Mg3HgSe4 (P-43m) | Boltzmann equation in r2SCAN+rVV10 | Wigner coherence term as a fraction of the total lattice thermal conductivity at 300 K (r2SCAN, Boltzmann transport): 3.76 % | r2SCAN Boltzmann-transport lattice thermal conductivity anisotropy (highest/lowest direction) at 300 K: 1.00 | lowest directional κL at 300 K (r2SCAN+vdW): 3.10 W m-1 K-1 | average relative linewidth ⟨Γ/ω⟩ at 300 K from the r2SCAN phonon Boltzmann equation: 1.80 % | average lattice thermal conductivity at 300 K from the Boltzmann transport equation with r2SCAN: 3.09 W m-1 K-1
Mo5NiSi2 (P-4m2) | r2SCAN meta-GGA | shear modulus: 101 GPa | modulus of elasticity in tension: 268 GPa
KBaCu2Sb2 (Pnnm) | r2SCAN+rVV10 | bulk modulus B0: 45 GPa
oxygen difluoride (OF2) (Aea2) | r2SCAN+rVV10 | shear modulus: 4 GPa | modulus of elasticity in tension: 10 GPa